{"formula": "Hf2ZrCo2", "sg": "P4/mbm", "xc": "r2SCAN meta-GGA", "states at the Fermi level per eV per atom of its element (Hf 5d)": 0.88, "states at the Fermi level per eV per atom of its element (Zr 4d)": 1.32, "states at the Fermi level per eV per atom of its element (Co 3d)": 0.73}
{"formula": "NiK2Br5", "sg": "P4/mmm, No. 123", "xc": "HSE06 hybrid DFT", "sizes of the largest moments within atomic spheres (Ni) [μB]": 1.29}
{"formula": "CdMgGe2P4", "sg": "I-4, No. 82", "xc": "r2SCAN meta-GGA", "volume [Å³/atom]": 22}
{"formula": "C9H10Cl2N2", "sg": "P-1, No. 2", "xc": "HSE06 hybrid DFT", "computed band gap [eV]": 3.2}
{"formula": "IrRhO4", "sg": "I4_1md, No. 109", "xc": "HSE06 hybrid DFT", "computed band gap [eV]": 0.0}
{"formula": "NbRb2Br5Cl", "sg": "I4mm, No. 107", "xc": "r2SCAN+rVV10", "mean spins with what they induce (Nb) [μB]": 1}
{"formula": "Ti6Bi7CaO24", "sg": "P1, No. 1", "xc": "r2SCAN meta-GGA", "mean electron mass [m_e]": 4.30}
{"formula": "Tl2CdC2O6", "sg": "R-3m, No. 166", "xc": "r2SCAN+rVV10", "energy above hull [meV/atom]": 28, "cohesive energy [eV/atom]": 4.86, "density [g/cm³]": 6.78, "formation energy with spin-orbit coupling [eV/atom]": -1.319}
{"formula": "GaBO3", "sg": "Pnma, No. 62", "xc": "r2SCAN meta-GGA", "field gradient Vzz (Ga) [×10²¹ V/m²]": 3.76, "field gradient's asymmetry (Ga)": 0.85, "quadrupole coupling size (Ga) [MHz]": 15.5, "highest NQR line (Ga) [MHz]": 8.65, "field gradient Vzz (B) [×10²¹ V/m²]": 3.02, "field gradient's asymmetry (B)": 0.11}
{"formula": "Gd2PCl2", "sg": "P-3m1, No. 164", "xc": "r2SCAN+rVV10", "nearest neighbours (Gd–P) [Å]": 2.78, "nearest neighbours (Gd–Cl) [Å]": 2.82}
{"formula": "Zn4Pd15Mn", "sg": "P4/mmm, No. 123", "xc": "r2SCAN meta-GGA", "nearest neighbours (Pd–Pd) [Å]": 2.73, "nearest neighbours (Pd–Zn) [Å]": 2.73, "nearest neighbours (Mn–Pd) [Å]": 2.74}
{"formula": "Cu4La5As4O4Cl2", "sg": "I4/mmm, No. 139", "xc": "r2SCAN meta-GGA", "unscreened plasma energy of free electrons [eV]": 2.07, "least unscreened plasma energy over polarisations [eV]": 0.01, "lowest plasmon [eV]": 1.06, "width of clear window above plasmon [eV]": 0.00, "sunlight absorbed by an opaque piece [%]": 64, "daylight through a 10 nm film [%]": 36}